Calculated properties

[r2SCAN+rVV10] amorphous Si₃N₄ with 4.3×10¹⁴ cm⁻² NH₂ and 4.3×10¹⁴ cm⁻² NH, reaction C3H7Cl2Si* + H2 → C3H8Cl2Si + H* at a full inhibitor layer of trichloro(propyl)silane (bound by Si(nPr)Cl3 + H* → SiC3H7Cl2* + HCl; 2.6 per nm²), simulation cell cross-section 1.16 nm² (remark: its edge-sharing tetrahedra may be unusually reactive; one patch of a glass that a learned potential made; the slab has a lower form): length of the H-N bond created by the reaction, measured in the product = 1.01 angstrom
[r2SCAN+rVV10] bare TiN(100), reaction SiMe2(nBu)(NMe2) → C8H20NSi* + H* (by C-H scission, with the H going to the surface's N; SiMe2(nBu)(NMe2) = butyl(dimethylamino)dimethylsilane), 1.16 nm² cell: length of the H-N bond created by the reaction, measured in the product = 1.03 angstrom